Compound; Symmetry; System; Theory; Remark; ⁴⁷Ti Fermi contact term a_iso [MHz]; A_dip(⁴⁷Ti) (A∥ = A_iso + 2A_dip) [MHz]
tetragonal SrTiO3; I4/mcm, #140; cobalt-for-titanium substitution (CoTi), charge +1, spin 1, about C1 symmetry, nucleus: Ti with 6 O at 1.84 to 2.11 Å, 3.96 Å from the atom with the most spin; HSE06 hybrid DFT; "hardly checked against measurements for such a metal; a lower, rearranged state exists; some of the distortion may be the host's own"; 0.15; 0.42